Simulation summary

Formula & Space group & Functional & Bulk modulus B [GPa] \\
\hline
hexagonal Al6Ga2Rh & P-62m & HSE06 & 91 \\
Cu6GaSb & Pmm2 & PET-OMat-S (machine-learned potential) & 105 \\
orthorhombic Pd7Ge4 & Imm2 & MACE-MPA-0 (machine-learned potential) & 128 \\
tetragonal ordered Ba0.5Sr0.5Ca2PBi & I4mm & PBEsol & 29 \\